{"formula": "initially bare W(110), after adsorbing 1.2 N per nm²", "case": "reaction N(g) → N(surface), 0.85 nm² cell", "xc": "RPBE//r2SCAN+rVV10", "remark": "r2SCAN+rVV10 missed its lab check", "mean reaction energy (from zero up to this coverage) [eV]": -6.60}
{"formula": "otherwise clean GaN(11-20)", "case": "reaction N2H4(g) + H* → N2H3* + H2(g) (exchange with a surface group; the molecule's H atom bonds to the surface group's H atom, and the rest of the molecule stays on the surface) at a surface Ga atom, 1.14 nm² cell", "xc": "HSE06-D3(BJ)//r2SCAN+rVV10", "remark": "its k-points omit Γ, so the gap may be too wide", "lowest unoccupied level of the slab (after the step, with any gaseous product gone, relative to vacuum) [eV]": -2.30}
{"formula": "S_P-doped InAlP₂ (P-4m2) at 3.12% site fraction, 6.8×10²⁰ S/cm³", "case": "neutral dopants arranged periodically in an ordered alloy, fixed undoped r2SCAN cell, without spin-orbit interaction", "xc": "DFT-r2SCAN", "remark": "the same calculation in HSE06 missed its lab check", "optical effective mass along c (undoped host with as many electrons in rigid bands) [m_e]": 0.335, "optical effective mass perpendicular to c (undoped host with as many electrons in rigid bands) [m_e]": 0.499}
{"formula": "amorphous indium gallium zinc oxide with an atomic ratio of In:Ga:Zn = 3:1:1", "case": "Ga atom (bonded to 5 O; 3.46 Å from the defect) at interstitial H (charge -1; as H on metal; nearest metals In at 1.8 Å, In at 2.0 Å, Ga at 3.2 Å, Zn at 3.3 Å and Ga at 3.5 Å)", "xc": "DFT-r2SCAN", "remark": "not checked against measurements; a learned potential made the glass; usually not the lowest form at this charge; without the cell's charged background, about 0.2 eV higher per unit of positive charge; with the core hole its sign may differ", "initial-state Ga 1s binding-energy shift (relative to its element's mean in the defect-free film) [eV]": 0.08, "initial-state Ga 1s binding-energy shift (relative to the same atom without the defect) [eV]": -0.07}
{"formula": "second transition state in the aqueous cleavage of the Si-O bond of Si(CH3)2-O in the ring Si(CH3)2O(SiH2O)2 (a cluster model of a low-k organosilicate) by HF2⁻", "case": "3 further explicit waters, etchant at 1 mol/L, associative path; at this point: Si-O breaks and H transfer", "xc": "B3LYP-D4/C-PCM", "Si-O distance (bond to the leaving group) [Å]": 2.236, "magnitude of the imaginary frequency [cm-1]": 113}
{"formula": "CHCCHC adsorbate on Ir(100)", "xc": "optB88-vdW//rev-vdW-DF2", "remark": "the same calculation in rev-vdW-DF2 missed its lab check", "formation energy (against CH4(g) and H2(g)) [eV]": 3.71}
{"formula": "bare Al(111) surface", "case": "F atom (bonded to C; one of 6 alike) of intact adsorbed hexafluoroacetylacetone (enol), at a coverage of 0.91/nm²", "xc": "r2SCAN ΔSCF on r2SCAN+rVV10 geometries", "remark": "its lab check passed, but had no case like this; the hole is probably overscreened in this small cell", "core-level F 1s binding energy (from the Fermi level, calibrated to one measured line) [eV]": 688.36}
{"formula": "post-reactive complex for SiH₃N(CH₃)₂ + BBr₃ → SiH₂BrN(CH₃)₂ + BHBr₂ (ligand exchange, gas phase)", "case": "spin singlet", "xc": "PW6B95-D3(BJ)//ωB97X-D3(BJ)", "remark": "not checked against measurements", "enthalpy at 298 K relative to the separated reactants [kJ/mol]": -147.8}
{"formula": "Pt thermal ALD on Pt(111) with Pt(CH₂CHCH₂)₂ as the precursor and O₂ as the co-reactant", "case": "doses: 10 Pa for 2 s then 100 Pa for 10 s, with 5 s purges", "xc": "a mean-field microkinetic model on r2SCAN+rVV10//rev-vdW-DF2 (worse than guessing on published processes)", "remark": "this model missed its lab check; the precursor already loosens a ligand as it lands; the model has no sink for the precursor's carbon, so any that stays limits growth; self-limited growth, with solid C favoured; growth that counts as self-limited may still rise with the dose", "net Pt growth per cycle (300 °C) [atoms/nm²]": 22}
{"formula": "Os", "sg": "No. 194", "case": "Zn_Os", "xc": "optB86b-vdW on r2SCAN geometries", "remark": "not checked against measurements", "solution energy (against bulk Zn) [eV]": 1.18}
{"formula": "elementary step AlH(CH₃)₂F* → AlH(CH₃)F* + CH₃* on RuAl(110) with mixed Al/Ru termination", "xc": "rev-vdW-DF2", "remark": "this method missed its lab check", "activation barrier from the adsorbed reactant [eV]": 0.22}
{"formula": "CoSi₂", "sg": "No. 225", "case": "Sc_Co, rich limits from the elemental reference phases or the onset of spontaneous vacancy formation, neglecting secondary compound phases", "xc": "PBEsol on r2SCAN geometries", "remark": "not checked against measurements", "solution energy (Co-rich, Sc from bulk Sc) [eV]": 3.21, "solution energy (Si-rich, Sc from bulk Sc) [eV]": 1.47}